crystal & space group & case & method & result \\
\hline
F$_{5}$Mn$_{6}$O$_{7}$ & Cm & - & r2SCAN+U and HSE06 & maximum longitudinal piezoelectric stress coefficient 0.37 C m⁻²; largest longitudinal piezoelectric modulus d 3.2 pC/N; max. shear d coefficient 3.3 pC/N; absolute value of the hydrostatic piezoelectric charge coefficient 2.8 pC/N; maximum longitudinal g coefficient 37.7 mV m/N; maximum piezoelectric coupling k² for the thickness mode 1.3 % \\
AgPo$_{2}$Sc & P-3m1 & calculated at 300 K & r2SCAN+rVV10 & cubic anharmonicity of the forces at classical thermal amplitudes as a percentage of the harmonic term 24; percentage share of four-phonon interactions in the scattering of heat-conducting phonons 21; percentage of lattice thermal conductivity from wave-like tunnelling 13 \\